Simulation summary

crystal & case & theory & remark & result \\
\hline
Zn replacing Hf near the interface of an amorphous HfO$_{2}$ layer on amorphous InGa$_{3}$Zn$_{2}$O$_{8}$ & distance to interface 2 = 5.6 Å, in a-HfO$_{2}$, O coordination number 7 & r²SCAN & one site in one model; a metastable level in HSE06; the glass itself may hold the carrier; includes a wider rearrangement of the stack; not converged with the cell's size; the same calculation in HSE06 missed its lab check & transition level above valence band of amorphous InGa3Zn2O8 (-1/-2) 0.41 eV \\
Cu replacing Ga near the interface of an amorphous Al$_{2}$O$_{3}$ layer on amorphous InGa$_{3}$Zn$_{2}$O$_{8}$ & distance to interface 1 = 0.4 Å, in a-InGa$_{3}$Zn$_{2}$O$_{8}$, O coordination number 4 & r²SCAN & one site in one model; a metastable level in HSE06; the glass itself may hold the carrier; includes a wider rearrangement of the stack; not converged with the cell's size; its depth differs with its charge & transition level above valence band of amorphous InGa3Zn2O8 (+3/+2) 0.26 eV; transition level above valence band of amorphous InGa3Zn2O8 (+3/0) 0.12 eV; transition level above valence band of amorphous InGa3Zn2O8 (+2/+1) 0.92 eV \\